DFT results

At the LAK on r²SCAN geometries level, an O atom (bonded to 2 In and 1 Ga; 2.99 Å from the defect) at interstitial H (charge -1; as a hydroxyl; nearest metals Ga at 2.3 Å, In at 2.6 Å, Zn at 3.0 Å, Ga at 3.1 Å and In at 3.1 Å) in low-density a-InGaZnO4 (ρ = 4.75 g/cm³) (remark: such values missed their lab check; a learned potential made the glass; metals trap two of the electrons, and in HSE06 such forms are almost never as stable as charge +1) shows a nuclear quadrupole coupling constant C_Q of ¹⁷O of 4.75 MHz.